First-principles data

Within PBEsol on HSE06 geometries, a Be atom occupying a B lattice site paired with a Be atom occupying a B lattice site (BeB–BeB) in hexagonal BN (at the measured lattice, charge -1, spin 1/2, about C2 symmetry, nucleus: B with 3 N at 1.42 to 1.45 Å, 3.13 Å from the atom with the most spin) is found to have an isotropic ¹¹B hyperfine coupling constant of -1.04 MHz, an A_dip(¹¹B) (A∥ = A_iso + 2A_dip) of -0.56 MHz, a nuclear quadrupole coupling constant of ¹¹B of 3.60 MHz and a Voronoi spin population of the atom of 0.005 electrons.